| compound | case | functional | remark | result |
|---|---|---|---|---|
| bare (0001) face of ruthenium | p-toluidine adsorbed, lateral cell area: 1.01 nm² | r²SCAN+rVV10 | - | change in the cell's dipole moment on adsorption (positive if its positive end points outward) 0.91 e Å; change in work function on adsorption -1.66 eV; zero-point correction to the adsorption energy -0.03 eV; harmonic entropy of adsorption (250 °C, 1 bar) -227 J/(mol K) |
| bare (111) face of copper | H2 adsorbed on a full inhibitor layer of ethanol (bound by EtOH → C2H5O* + ½ H2; 4.7 per nm²), lateral cell area: 1.48 nm² | r²SCAN+rVV10 | - | change in the cell's dipole moment on adsorption (positive if its positive end points outward) 0.01 e Å; change in work function on adsorption 0.00 eV; zero-point correction to the adsorption energy 0.03 eV; harmonic entropy of adsorption (250 °C, 1 bar) -55 J/(mol K) |
| methylated amorphous SiO2 (a model of SiOCH), with 2.8 Si-CH3 and 1.4 OH per nm² | CF3COOH adsorbed, 1.45 nm² cell | r²SCAN+rVV10 | one patch of a glass that a learned potential made; the slab may have a lower form | change in the cell's dipole moment on adsorption (positive if its positive end points outward) -0.15 e Å; zero-point correction to the adsorption energy 0.04 eV; harmonic entropy of adsorption (250 °C, 1 bar) -180 J/(mol K) |
| a-TiO2 (4.1 OH/nm²) | H2 adsorbed on a full inhibitor layer of 3-hexyne (bound by hexyne + H* → C6H11*; 2.7 per nm²), lateral cell area: 1.46 nm² | r²SCAN+rVV10 | one patch of a glass that a learned potential made | change in the cell's dipole moment on adsorption (positive if its positive end points outward) -0.02 e Å; zero-point correction to the adsorption energy 0.05 eV; harmonic entropy of adsorption (250 °C, 1 bar) -72 J/(mol K) |
| Cl-covered m-HfO2(-111) (terminal: 2.3 nm⁻², bridging: 6.9 nm⁻²) | HfCl4 adsorbed, lateral cell area: 1.31 nm² | r²SCAN+rVV10 | includes the strain of a crowded layer | change in the cell's dipole moment on adsorption (positive if its positive end points outward) -0.53 e Å; zero-point correction to the adsorption energy 0.01 eV; harmonic entropy of adsorption (250 °C, 1 bar) -161 J/(mol K) |
| O-terminated TiN(111) with 1 ML O on the sites of the next N layer and H on 1/3 of the O atoms | bis(cyclopentadienyl)ruthenium adsorbed, lateral cell area: 0.93 nm² | r²SCAN+rVV10 | - | change in the cell's dipole moment on adsorption (positive if its positive end points outward) 0.04 e Å; change in work function on adsorption -0.08 eV; zero-point correction to the adsorption energy 0.04 eV; harmonic entropy of adsorption (250 °C, 1 bar) -166 J/(mol K) |
| amorphous Al2O3 with 7.2 OH per nm² | tetrakis(dimethylamido)titanium adsorbed, 1.11 nm² cell | r²SCAN+rVV10 | one patch of a glass that a learned potential made; the slab has a lower form | change in the cell's dipole moment on adsorption (positive if its positive end points outward) 0.61 e Å; zero-point correction to the adsorption energy 0.19 eV; harmonic entropy of adsorption (250 °C, 1 bar) -275 J/(mol K) |
| amorphous MoO3 with 4.1 OH per nm² (a model of molybdenum's native oxide) | MoOCl4 adsorbed, 1.46 nm² cell | r²SCAN+rVV10 | one patch of a glass that a learned potential made | change in the cell's dipole moment on adsorption (positive if its positive end points outward) -0.11 e Å; zero-point correction to the adsorption energy 0.02 eV; harmonic entropy of adsorption (250 °C, 1 bar) -175 J/(mol K) |
| a-Si3N4 slab terminated by NH2 (4.3 nm⁻²) and NH (4.3 nm⁻²) | N,N-dimethylaniline adsorbed, lateral cell area: 1.16 nm² | r²SCAN+rVV10 | one patch of a glass that a learned potential made; the reference surface relaxed to a lower form; the slab has a lower form | change in the cell's dipole moment on adsorption (positive if its positive end points outward) -0.06 e Å; zero-point correction to the adsorption energy 0.03 eV; harmonic entropy of adsorption (250 °C, 1 bar) -179 J/(mol K) |
| bare (110) face of molybdenum | butanal adsorbed, lateral cell area: 1.12 nm² | r²SCAN+rVV10 | - | change in the cell's dipole moment on adsorption (positive if its positive end points outward) 0.37 e Å; change in work function on adsorption -0.62 eV; zero-point correction to the adsorption energy -0.03 eV; harmonic entropy of adsorption (250 °C, 1 bar) -200 J/(mol K) |
| bare (110) face of tungsten | NH3 adsorbed on a full inhibitor layer of acetic acid (bound by AcOH → C2H3O2* + ½ H2; 7.4 per nm²), lateral cell area: 1.48 nm² | r²SCAN+rVV10 | - | change in the cell's dipole moment on adsorption (positive if its positive end points outward) 0.20 e Å; change in work function on adsorption -0.25 eV; zero-point correction to the adsorption energy 0.04 eV; harmonic entropy of adsorption (250 °C, 1 bar) -93 J/(mol K) |
| Cl/Si0.5Ge0.5(100)-(2×1) (two Cl per dimer, one on each atom) | SiH2Cl2 adsorbed, lateral cell area: 1.22 nm² | r²SCAN+rVV10 | one random arrangement of the alloy | change in the cell's dipole moment on adsorption (positive if its positive end points outward) 0.14 e Å; zero-point correction to the adsorption energy 0.01 eV; harmonic entropy of adsorption (250 °C, 1 bar) -141 J/(mol K) |
| Si(100)-2×1:H, with a single H on every dimer atom | (1,3-cyclohexadiene)(p-cymene)ruthenium adsorbed, lateral cell area: 1.18 nm² | r²SCAN+rVV10 | crowded by its periodic images | change in the cell's dipole moment on adsorption (positive if its positive end points outward) 0.12 e Å; zero-point correction to the adsorption energy 0.01 eV; harmonic entropy of adsorption (250 °C, 1 bar) -199 J/(mol K) |
| hydroxylated monoclinic ZrO2 (-111) surface with a bridging OH density of 4.5 nm⁻² | H2 adsorbed on a full inhibitor layer of butanethiol (bound by BuSH + OH* → C4H9S* + H2O; 3.0 per nm²), lateral cell area: 1.33 nm² | r²SCAN+rVV10 | the reference surface relaxed to a lower form | change in the cell's dipole moment on adsorption (positive if its positive end points outward) 0.01 e Å; zero-point correction to the adsorption energy 0.12 eV; harmonic entropy of adsorption (250 °C, 1 bar) -104 J/(mol K) |
| clean Ge(100)-p(2×2) with buckled dimers | SiHCl3 adsorbed, lateral cell area: 1.28 nm² | r²SCAN+rVV10 | - | change in the cell's dipole moment on adsorption (positive if its positive end points outward) 0.06 e Å; zero-point correction to the adsorption energy 0.01 eV; harmonic entropy of adsorption (250 °C, 1 bar) -151 J/(mol K) |